scalar-relativistic r2SCAN gives a free pair of neutral technetium and indium atoms (minimum-energy electronic state among those found) a highest occupied orbital eigenvalue εH at 0.8 Å of -4.56 eV, a highest occupied orbital eigenvalue εH at 0.9 Å of -4.55 eV, a highest occupied orbital eigenvalue εH at 1 Å of -4.45 eV, a highest occupied orbital eigenvalue εH at 1.1 Å of -4.36 eV, a highest occupied orbital eigenvalue εH at 1.2 Å of -4.39 eV and a highest occupied orbital eigenvalue εH at 1.3 Å of -4.50 eV.

transition-state theory on optB88-vdW//r2SCAN+rVV10 predicts that tetrakis(dimethylamido)molybdenum adsorbed on a full inhibitor layer of (dimethylamino)trimethylsilane (bound by SiMe3(NMe2) → SiC5H14N* + ½ H2; 2.0 per nm²) on bare Mo(110) (1.54 nm² cell, gas at 10 Pa) (remark: not checked against measurements; with estimated vibrations) has a log₁₀ of the equilibrium fractional surface coverage of the undissociated molecule at 250 °C, reactions excluded of -7.8.

r2SCAN ΔSCF gives a Ga atom (with a share of the trapped electrons; neighbours O at 1.98, 2.04, 2.06 and 2.09 Å; nearest metal Zn at 2.57 Å; 1.59 Å from the defect) at an O vacancy (charge 0; the missing O was bonded to 1 In, 1 Ga and 2 Zn; nearest metals Ga at 1.6 Å, Zn at 1.7 Å, In at 2.4 Å, Zn at 2.6 Å and Zn at 3.3 Å) in amorphous In-Ga-Zn-O (In:Ga:Zn = 1:1:4) (remark: not checked against measurements; a learned potential made the glass) a Ga 2p BE shift vs. mean Ga BE of the defect-free film of -0.26 eV.

rev-vdW-DF2 predicts that CH3C on Si-terminated NiSi2(111) (remark: this method missed its lab check) has a formation energy ΔEf with respect to gaseous CH4 and H2 of 2.52 eV.

rev-vdW-DF2 predicts that the band of the O-H stretch of OH bonded to two Al (one mode per cell) at the reacting site after the step O-H* + MoOCl4 → O-MoOCl3* + HCl on (0001)-oriented α-Al2O3 with a hydroxylated surface (15.3 bridging OH sites/nm²) (cell area 1.4 nm²) (remark: not checked against measurements; the product may have lower forms) has an infrared intensity per cell for polarization perpendicular to the surface of 9.2 km/mol.

ωB97M-V/C-PCM//B3LYP-D4 with no outer waters gives the binding of the C2H4NO2⁻ anion to [Ru(C2H4NO2)(H2O)4]²⁺ yielding [Ru(C2H4NO2)2(H2O)2]⁺ + 2 H2O in water (ligand, in any protonation state: glycinate) (remark: the same calculation in ωB97M-V/SMD missed its lab check) a log stability constant (log₁₀ K) at 25 °C of 30.4.

r2SCAN+rVV10 predicts that an unsupported 2-cation-layer (100) slab cleaved from ferroelectric o-ZrO2 (Pca21) (polarization along c, fluorine substituted for oxygen 2:1 on both surfaces, 2 O replaced per surface per 26 Å² cell) (remark: not checked against measurements) has a mean cation–anion bond length in cation layer 1 (numbered from the surface, average of the two faces) of 2.101 angstrom.

HSE06 on r2SCAN geometries gives an O atom (bonded to 2 Ga and 1 Zn; 3.99 Å from the defect) at interstitial H (charge -1; as a hydroxyl; nearest metals Ga at 2.3 Å, Zn at 2.4 Å, Zn at 2.5 Å, Zn at 2.5 Å and In at 3.1 Å) in amorphous In-Ga-Zn-O (In:Ga:Zn = 1:1:2) (remark: such values missed their lab check; a learned potential made the glass; it may ionize in a larger cell; metals trap two of the electrons, and in HSE06 such forms are almost never as stable as charge +1) a nuclear quadrupole coupling constant C_Q of ¹⁷O of 3.92 MHz.